Simulation summary

DFT-HSE06 predicts that NaIF6 in R-3 has a formation energy per atom of -1.86 eV atom⁻¹. DFT-r2SCAN predicts that delta′-SrSiO3 has a formation energy per atom of -3.25 eV atom⁻¹. In the lab, SrSiO3 (C2/c) shows a formation enthalpy of -3.3868 eV/atom (298 K). DFT-PBE predicts that Ti2VB3H3 in P-3m1 has a formation energy per atom of -0.67 eV atom⁻¹. DFT-r2SCAN predicts that MgFe3C in R-3m has a formation energy per atom of 0.13 eV atom⁻¹. DFT-PBE predicts that MnSb2 in I4/mcm has a formation energy per atom of 0.08 eV atom⁻¹. DFT-r2SCAN gives Rh3Hg4Tl2 in I4/mcm a formation energy per atom of -0.04 eV atom⁻¹. DFT-HSE06 gives Cs2KScF6 in Fm-3m a formation energy per atom of -3.46 eV atom⁻¹. DFT-r2SCAN predicts that CdCrO3(SO4) in P21 has a formation energy per atom of -1.56 eV atom⁻¹. DFT-PBE predicts that Na5LiO3 in C2/m has a formation energy per atom of -1.26 eV atom⁻¹. DFT-PBE gives NbRhSb in Pnma a formation energy per atom of -0.32 eV atom⁻¹. DFT-r2SCAN gives LaAl3(BO3)4 in R32 a formation energy per atom of -3.07 eV atom⁻¹. DFT-r2SCAN gives BaPdS2 in Cmcm a formation energy per atom of -1.45 eV atom⁻¹. r2SCAN+rVV10 predicts that Fe2CoPt in P4/mmm has a formation energy per atom of -0.21 eV atom⁻¹. DFT-r2SCAN predicts that MnGa in Pmma has a formation energy per atom of -0.18 eV atom⁻¹. DFT-PBEsol predicts that TlFe2S2 in I4/mmm has a formation energy per atom of -0.49 eV atom⁻¹. DFT-r2SCAN predicts that K2TeO4 in Fd-3m has a formation energy per atom of -1.51 eV atom⁻¹.